Simulation summary

Co$_2$ZrGe$_2$ [No. 139] was studied in DFT-PBEsol, where its ΔH$_f$ equals -0.6 eV atom⁻¹. SrMg$_6$Ga$_2$ [No. 123] was studied in DFT-PBEsol, where its ΔH$_f$ equals -0.2 eV atom⁻¹.